tetragonal O1 Rb2 in P42/mnm was studied in PBEsol, harmonic, where its minimum PBEsol ω_opt at Γ (< 0 if imaginary) equals -18 1/cm, its PBEsol wavenumber of the highest mode at q = 0 with no LO-TO correction equals 254 1/cm, its lowest cell-doubling zone-boundary phonon frequency from PBEsol (imaginary frequencies given as negative) equals 3 1/cm, its largest imaginary phonon frequency from PBEsol (shown as negative, 0 if none) equals -18 1/cm and its maximum phonon frequency (PBEsol) equals 302 1/cm.

tetragonal F2 N2 V1 in P4/mmm was studied in r²SCAN+rVV10, where its largest site-resolved magnetic moment equals 1.78 μB, its volume magnetization μ0M equals 0.00 T and its energy by which FM order is favored over the best competing order equals -165 meV per magnetic atom.

tetragonal Rb2 S5 Tl8 in I422 was studied in PBEsol, where its volume per atom equals 29.4 Å³/atom.

Within r2SCAN, orthorhombic La1 Na1 O6 Tc2 in Pmn21 is found to have a computed electronic band gap of 1.35 eV.